Calculated properties

MnNbTe (space group F-43m), (111) surface, no spin / r²SCAN+rVV10 (remark: may be polar) / surface energy 1.93 J/m²
Mo3Si4 (space group I4/mmm), (103) surface / r²SCAN / surface energy 2.50 J/m²
Cu$_3$Al(2 0 $\bar{1}$) surface (space group C2/m) / r²SCAN / surface energy 1.59 J/m²
SnSb$_4$As$_3$(1 0 $\bar{2}$) surface (space group Pm) / r²SCAN / surface energy 0.34 J/m²